{"compound": "orthorhombic Rb2Be2Si2O7", "space_group": "Pnn2", "method": "r2SCAN", "strongest Raman line [cm-1]": 315, "strongest Raman line percent of area": 39, "strongest Raman line efficiency [×10⁻⁹ per cm per sr]": 15, "total Raman efficiency [×10⁻⁹ per cm per sr]": 39, "mean electronic permittivity": 2.40}
{"compound": "monoclinic Zn2(BO3)(OH)", "space_group": "P21", "method": "r2SCAN", "strongest Raman line [cm-1]": 3482, "strongest Raman line percent of area": 27, "strongest Raman line efficiency [×10⁻⁹ per cm per sr]": 43, "total Raman efficiency [×10⁻⁹ per cm per sr]": 160, "mean electronic permittivity": 2.72}